Simulation summary

HfZrN2 (R-3m, #166), compare: structure by LDA → calculated band gap in LDA 0.00 eV
Ag5Cu3S4 (R-3m, #166) by r²SCAN, of the electrons alone, at long wavelengths → refractive index 3.038, birefringence 0.202